Calculated properties

According to r2SCAN, AgPdO₃ (Im-3, no. 204) has an O p character at EF of 40 %.
At the r2SCAN level, NaFe2O4 (P2/m) (remark: the magnetic order is undecided) shows a maximum local magnetic moment of 3.87 μB, a saturation magnetic polarisation Js of 0.43 T and a FM stabilisation energy against the most favourable competing order of -57 meV per magnetic atom.
At the PBEsol level, MnNiSn (F-43m, no. 216) (compare: mixture) shows a V_PBEsol of 16.13 Å3/atom, an E_f (PBEsol) of -0.015 eV atom⁻¹ and a highest PBEsol on-site magnetic moment of 3.16 μB.
According to r2SCAN, NaCu₃O₂ (Ibam, no. 72) has a formation energy from the elements of -0.77 eV atom⁻¹.
According to r2SCAN+D4, Sb₆O₅Cl₈ (P1, no. 1) has a volume per atom of 24.0 Å3/atom.
At the r2SCAN+U level, KTiF3 (R-3c) shows a largest altermagnetic band splitting of 0.01 eV.
At the PBE level, LaRe2Si2 (Imma) shows a formation energy from the elements of -0.54 eV atom⁻¹.
According to PBE, Th₃Pd₃Bi₄ (I-43d, no. 220) has a calculated band gap of 0.70 eV.
According to r2SCANh, lithium iron(II) phosphate (Cmcm, no. 63) has an Eg (r2SCANh) of 2.97 eV and a minimum direct gap minus fundamental gap from r2SCANh of 0.07 eV.
According to r2SCAN, Chevrel MgMo₆Se₈ has a formation energy from the elements of -0.68 eV atom⁻¹.
At the r2SCAN level, Ca₃Mn₂Ni₇ (R3m, no. 160) shows a net magnetization of 0.84 μB/atom.
According to r2SCAN, Cs₂CaNiF₆ (Fm-3m, no. 225) (remark: the magnetic order is undecided) has a maximum local magnetic moment of 1.74 μB, a saturation magnetic polarisation Js of 0.00 T and a FM stabilisation energy against the most favourable competing order of 0.0 meV per magnetic atom.